Q: What does HSE06 give for a (110)-oriented surface of rutile HfO2 (t_film = 10.4 Å)?
A: The calculated bandgap energy is 4.40 eV.
Experiment gives bulk HfO2 (monoclinic, P21/c) a band gap of 5.7 eV.

Task: estimate the PBE result for Ge7C [P-43m].
Answer: E_f 0.30 eV per atom

Q: What does r²SCAN give for a slab cut parallel to the (100) plane of AlMn2Sb (~10 Å thick, indexed on the ordered crystal's axes)?
A: The D(E) averaged from about 0.2 eV below to about 0.2 eV above EF is 0.601 states/eV per atom, the DOS spin polarization near EF is -32.49 % and the largest atomic spin magnetic moment is 3.671 Bohr magnetons.

Q: What does PBE+D3(BJ) give for a freestanding sheet of NbSe2 [P6_3/mmc, No. 194] (2-layer) (remark: doubtful)?
A: The work function φ is 5.54 eV.

Q: What does PBEsol give for a (11-20)-oriented surface of AgBiS2 [R-3m, No. 166] (t_film = 6.0 Å)?
A: The surface energy is 0.66 J/m².

Task: estimate the HSE03 result for a (11-20)-oriented surface of PbSe2Sn [R-3m, No. 166] (t_film = 4.3 Å).
Answer: E_vac − E_CBM 3.33 eV

Task: estimate the PBE result for a (10-10)-oriented surface of 2H-Ag (t_film = 7.4 Å).
Answer: work function φ 4.39 eV
Experiment gives Ag (Fm-3m) a work function of 4.52 eV.

Task: estimate the PBEsol result for Mo3N4Ta [P-6m2, No. 187].
Answer: E_f -0.80 eV per atom